Calculated properties

NbB2 (space group Cmmm) by PBEsol → cell volume per atom 9.1 Å3/atom
In2GaSe3 (space group P1), sheet, 2 layers by LDA → calculated bandgap 1.04 eV
ordered Ti₀.₅Zr₀.₅N (110) surface (space group P4/mmm), 6.6 Å film by r2SCAN+SOC → WF 2.28 eV
ordered Ge₀.₅Si₀.₅O₂ (space group Cmmm), substitutional N on the O site (next to 1 Ge and 2 Si), under +2% of biaxial strain in the (001) plane ({001} on the underlying tetragonal axes), 12.5% N by HSE06@PBE → calculated HOMO-LUMO energy gap ΔEHL 2.467 eV, total spin magnetic moment of the cell 1 μB, maximum local spin moment 0.308 μB
Zr₂SnSiO₈ (100) surface (space group I-4m2), 10.2 Å film by r2SCAN → calculated lowest direct band-gap energy E_dir 3.195 eV
hexagonal GaN (10-10) surface, 8.3 Å film by PBEsol+D3(BJ) (remark: doubtful: it includes the strain energy of another functional's geometry) → E_surf 2.32 J/m²
Be₂Co₄GaGe (11-20) surface (space group R-3m), 9.6 Å film by PBE → calculated bandgap 0.00 eV
Ti4Nb3Al9 (space group P4/mmm) by r2SCAN → mean density of states in a window of roughly ±0.4 eV centred on EF 0.582 states/eV per atom